r2SCAN+D3(BJ) predicts that ordered Sn$_{0.5}$Ge$_{0.5}$Se$_{2}$ in C2/m (remark: doubtful) has a mean electron effective mass of 0.30 electron masses. DFT-HSE06 predicts that TiSn$_{3}$S$_{5}$Se$_{3}$ in R3m has a computed smallest direct gap of 1.022 eV and a hole mass (harmonic mean over directions) of 0.668 m_e.